Crystal, Space group, System, Functional, Remark, Result
"bare, unpassivated (1̄11) surface of the monoclinic polymorph of HfO₂", -, "Cl atom (in Cl4Nb; bonded to Nb, and to Hf of the surface; one of 3 alike) of reacted NbCl5 (split into Cl4Nb (on Hf and O) and Cl (on Hf)), coverage 0.76 per nm²", HSE06 ΔSCF on r²SCAN+rVV10 geometries, "its lab check passed, but had no case like this; other products may be lower", "core-level Cl 2p3/2 binding energy (from the vacuum level of the adsorbate-free surface, calibrated to one measured line) 203.96 eV"
lone Ag ad-atom on Au(100), -, -, r²SCAN+rVV10, this method missed its lab check on metal adatoms, adsorption energy from the free atom (negative if bound) -2.921 eV
reaction Al(C2H5)2(hfac)* → Al(C2H5)(hfac)* + C2H5* on Al/Cu-terminated θ-CuAl2(101), -, hfac: hexafluoroacetylacetonate, r²SCAN+rVV10//rev-vdW-DF2, the same calculation in rev-vdW-DF2 missed its lab check; an earlier saddle may be higher; further bonds break past the saddle, activation barrier from the adsorbed reactant 0.35 eV; energy of the transition state relative to the gas-phase reactant -1.74 eV
"AlN(0001), with three F for every four top Al atoms", -, "surface Al atom (bonded to F and 3 N; 1.7 Å below the adsorbate-free surface's top heavy atom) beside intact adsorbed NH3, coverage 1.00 per nm²", HSE06 ΔSCF on r²SCAN+rVV10 geometries, "its lab check passed, but had no case like this; the slab has an unscreened polarization field; the slab's own field lowers the top's lines by roughly 0.55 eV against the substrate's; a bond of the surface opens", core-level Al 2p3/2 binding-energy shift (relative to the substrate's own line) -0.21 eV
cubic scandium oxide, "Ia3̄, cubic", "Mg-N pair (Mg_Sc–N_O), charge 0, on the Sc site with 6 O at 2.08 to 2.16 Å, atom: Mg with 5 O at 1.97 to 2.14 Å, part of the defect", PBEsol ΔSCF on r²SCAN geometries, "such values missed their lab check, which had only other elements; the frozen core may make Mg's shifts 10 to 20% too large", core-level Mg 2p binding-energy shift (relative to Mg on Sc's site at charge -1) 0.21 eV
amorphous In-Zn-O with In:Zn = 5:1, -, "O atom (bonded to 2 In and 1 Zn; 3.48 Å from the defect) at interstitial H (charge -1; as H on metal; nearest metals In at 1.8 Å, In at 2.3 Å, In at 2.5 Å, In at 3.1 Å and In at 3.1 Å)", DFT (r2SCAN), such values missed their lab check; a learned potential made the glass; usually not the lowest form at this charge; includes a lasting rearrangement of the glass, quadrupole coupling C_Q of ¹⁷O 4.41 MHz; field-gradient asymmetry η 0.65
tantalum disilicide, "P6₂22, hexagonal", "B interstitial, under 1 bar each of B2H6 and H2, if no compound forms", r²SCAN+rVV10 on rescaled r²SCAN geometries, not checked against measurements, log10 of the solubility in B atoms per host atom (100 °C) -14.7; log10 of the solubility in B atoms per host atom (400 °C) -6.1; log10 of the solubility in B atoms per host atom (800 °C) -2.0
the reaction Ru(chd)(CO)3* → Ru(chd)(CO)2* + CO* on Al-terminated RuAl(100) precovered with 1.9 CH3CH(CH2)CH3 per nm², -, "1.61 nm² cell, chd: 1,3-cyclohexadiene", harmonic transition-state theory on r²SCAN+rVV10//rev-vdW-DF2, "the same calculation in rev-vdW-DF2 missed its lab check on clean surfaces' barriers; DFT didn't follow the whole path; may be too fast, as any rise to the separated fragments isn't counted", log10 of the forward rate constant in s⁻¹ (200 °C) 8.9; log10 of the forward rate constant in s⁻¹ (300 °C) 9.5; log10 of the forward rate constant in s⁻¹ (400 °C) 9.9
amorphous In-Zn-O with In:Zn = 1:3, -, "O atom (bonded to 3 In and 1 Zn; 3.52 Å from the defect) at interstitial H (charge +1; as a hydroxyl; nearest metals Zn at 2.3 Å, Zn at 2.5 Å, In at 2.6 Å, In at 2.9 Å and Zn at 2.9 Å)", DFT (r2SCAN), "not checked against measurements; a learned potential made the glass; includes a lasting rearrangement of the glass; without the cell's charged background, about 0.2 eV higher per unit of positive charge; with the core hole its sign may differ", initial-state O 1s binding-energy shift (relative to its element's mean in the defect-free film) 0.14 eV; initial-state O 1s binding-energy shift (relative to the same atom without the defect) 0.07 eV
ordered In₀.₂₅Al₀.₇₅P, "P4̄3m, cubic", "Hf atom occupying an Al lattice site, an ordered alloy, with the pure elements as reservoirs", r²SCAN with HSE06 band edges, not checked against measurements, formation energy with Fermi level in mid gap 0.49 eV; most stable charge with Fermi level in mid gap 1 e
added hydrogen atom in amorphous Ta₅₀C₂₅N₂₅, -, "in one cell, at the highest saddle of the easiest endless path, with nearby atoms Ta 1.80, Ta 1.84, C 1.85, Ta 2.19, Ta 2.25 Å away", DFT (r2SCAN), a learned potential made the glass, imaginary vibrational frequency of H in the fixed host (lowest of three modes) 603 cm⁻¹; vibrational frequency of H in the fixed host (middle of three modes) 1286 cm⁻¹; vibrational frequency of H in the fixed host (highest of three modes) 1786 cm⁻¹
single Al atom adsorbed on Co(0001) at a biaxial strain of −1.5%, -, -, RPBE, -, distance to the nearest Co atom (at the easiest hop's saddle) 2.35 Å; height above the clean surface's outermost atom (at the easiest hop's saddle) 1.93 Å; Bader charge (at the easiest hop's saddle) 0.84 e; magnitude of its Hirshfeld spin moment (at the easiest hop's saddle) 0.02 μB
"Ge(111), with one H on each top Ge atom", -, "etch step (*Ge)3Ge(OH) + H2O(g) → (*Ge)2Ge(OH)2 + *GeH (H2O breaking the Ge-Ge back bond), 1.25 nm² cell", HSE06-D3(BJ)//r²SCAN+rVV10 with a ωB97M-V cluster correction, not checked against measurements, adsorption energy before reaction (negative if bound) -0.34 eV; reaction energy (from the separated reactants to the product) 0.66 eV
amorphous In-Ga-O with In:Ga = 2:1, -, "O atom (neighbours In at 2.07 Å (which has 5 O), In at 2.07 Å (5 O), In at 2.09 Å (6 O)), defect-free, quenched sample 6, 1 eV broadening, energy scale calibrated to ZnO's measured peak", r²SCAN with half a core hole, not checked against measurements; a learned potential made the glass, peak cross-section of the O K-edge absorption (1st of 4 peaks) 1.04 Mb; peak cross-section of the O K-edge absorption (2nd of 4 peaks) 0.97 Mb; peak cross-section of the O K-edge absorption (3rd of 4 peaks) 0.50 Mb; peak cross-section of the O K-edge absorption (4th of 4 peaks) 0.45 Mb
"Cl-exchanged β-Si₃N₄(0001) (6.0 NH₂ and 6.0 NH per nm², 4.0 NH₂→Cl exchanges per nm²)", -, "one impact of a neutral 25 eV Ar atom, incident along the normal, aimed at a point 0.1 Å from the highest Si atom, on a line that passes 0.53 Å from H 0.8 Å above the top and 0.93 Å from N at the top, slab at 0 K, at the moment of the greatest force on the projectile", r²SCAN molecular dynamics, "the total energy wasn't well conserved; one trajectory, not a mean", kinetic energy of the projectile 14.34 eV
non-crystalline In–Ga–Zn oxide with [In]:[Ga]:[Zn] = 1:1:4, -, "In atom (neighbours O at 2.08, 2.13 and 2.14 Å; nearest metal Zn at 2.78 Å; 2.48 Å from the defect) with the most spin in its sphere at an O vacancy holding one H (charge 0; as H on metal; the missing O was bonded to 1 In and 2 Zn; nearest metals Zn at 1.6 Å, In at 2.1 Å, In at 2.5 Å, Ga at 3.0 Å and Zn at 3.0 Å)", HSE06 on r²SCAN geometries, not checked against measurements; a learned potential made the glass; this method's Ga and In couplings were 30 to 70% too small in two measured radicals; the isotropic part lacks core polarization; this form is never the stable one in HSE06, isotropic ¹¹⁵In hyperfine coupling 7294 MHz; principal ¹¹⁵In hyperfine value (smallest in size) 7185 MHz; principal ¹¹⁵In hyperfine value (middle in size) 7190 MHz; principal ¹¹⁵In hyperfine value (largest in size) 7505 MHz
α-cristobalite SiO2(101) with 4.9 single silanols per nm², -, "band of the symmetric C-H stretch of CH3 bonded to Si (3 modes per cell) at the reacting site after the step O-H* + SiMe3(NMe2) → O-SiMe3* + HNMe2, 1.6 nm² cell", HSE06-D3(BJ), not checked against measurements; the product may have lower forms, "infrared intensity (per cell, field normal to the surface) 1.5 km/mol"
ruthenium, "Fm3̄m, cubic", "in compression along [111], other stresses relaxed", DFT (r2SCAN), -, volume change (at 0.8% compressive strain) -0.5 %; volume change (at 2% compressive strain) -1.2 %; volume change (at 4% compressive strain) -2.3 %
non-crystalline In–Ga–Zn oxide with [In]:[Ga]:[Zn] = 1:3:2, -, "Zn atom (bonded to 5 O at 1.96 to 2.24 Å), defect-free, quenched sample 6", LAK on r²SCAN geometries, such values missed their lab check; a learned potential made the glass, quadrupole coupling C_Q of ⁶⁷Zn -18.5 MHz
amorphous In-Ga-Zn oxide (In:Ga:Zn = 5:1:6), -, "O atom (bonded to 1 In, 1 Ga and 2 Zn; 2.58 Å from the defect) at interstitial H (charge -1; as H on metal; nearest metals In at 1.9 Å, In at 2.1 Å, Zn at 2.7 Å, Zn at 2.9 Å and In at 3.1 Å)", DFT (r2SCAN), such values missed their lab check; a learned potential made the glass; usually not the lowest form at this charge, quadrupole coupling C_Q of ¹⁷O -3.96 MHz; field-gradient asymmetry η 0.69
beta-gallium oxide, "C2/m, monoclinic", "Mg-Si pair (Mg_Ga–Si_Ga), charge +1, spin 1/2, on the Ga site with 4 O at a mean 1.84 Å and the Ga site with 6 O at a mean 2.00 Å, about C1 symmetry, nucleus: Mg with 6 O at 2.00 to 2.14 Å, part of the defect, 2.14 Å from the atom with the most spin", r²SCAN on HSE06 geometries, "the sign means little, as η is near 1", quadrupole coupling eQVzz/h of ²⁵Mg 4.08 MHz
fluorinated α-Al₂O₃ (0001) surface with an F coverage of 15.3 nm⁻², -, "ligand transfer F* + TaCl5 → Cl* + TaFCl4, which hands Cl to a top Al atom (originally bonded to 3 O and 3 F), 1.37 nm² cell", HSE06-D3(BJ)//r²SCAN+rVV10, r2SCAN+rVV10 missed its lab check on barriers; a lower path may exist; a surface atom is also pulled from its site, activation barrier (from the adsorbed state) 2.36 eV; transition-state energy (relative to the separated reactants) 1.81 eV; reverse barrier (from an intermediate) 0.34 eV
gallium nitride, "P6₃mc, hexagonal", "Be substituting for Ga at a c-type threading screw dislocation (TSD), Burgers vector [0001], line along [0001], lowest core structure found, one defect per 10.4 Å of line", HSE06 on r²SCAN geometries, "the same calculation in r2SCAN missed its lab check in Si; the core shifts or is rebuilt, so it depends on the defects' spacing", "binding energy to the dislocation (positive if they attract, Fermi level 1.36 eV above the valence band) 2.47 eV; binding energy to the dislocation (positive if they attract, Fermi level 3.07 eV above the valence band) 1.28 eV"
monoclinic zirconia, -, "Ga-Ta pair (Ga_Zr–Ta_Zr), charge -1, spin 1/2, about C1 symmetry, nucleus: O with 1 Ta at 2.02 Å and 2 Zr at 2.11 to 2.15 Å, 2.02 Å from the atom with the most spin", r²SCAN on HSE06 geometries, in a test radical the isotropic part was over 25% off the all-electron value, isotropic ¹⁷O hyperfine coupling a 0.23 MHz; axial ¹⁷O hyperfine coupling b (A∥ = a + 2b) -2.34 MHz